DFT results

r2SCAN ΔSCF gives Ti on Hf's site next to Y on Zr's site in HfZrO4 in Pc (polar orthorhombic phase, Hf and Zr in alternate (001) planes, charge -1, atom: Ti with 7 O at 1.87 to 2.43 Å, part of the defect) (remark: such values missed their lab check, which had only other elements) a Ti 2p BE shift referenced to the titanium-on-hafnium defect with charge 0 of -0.26 eV, a Ti 2p BE shift due to initial-state effects, relative to the Ti-on-Hf defect at q = 0 of -0.34 eV and a final-state component of the Ti 2p CLS (vs. Ti_Hf with q = 0) of 0.08 eV. HSE06 ΔSCF on r2SCAN geometries gives the H$_{i}$-Ga$_{Ti}$ associate in rutile (titanium(IV) oxide) (charge 0, atom: Ti with 6 O at 1.85 to 2.13 Å and 1 H at 2.37 Å, 2.4 Å from the defect) (remark: such values missed their lab check, which had only other elements) a binding-energy shift of the Ti 2p photoemission peak from its position in the defect-free material of -0.18 eV.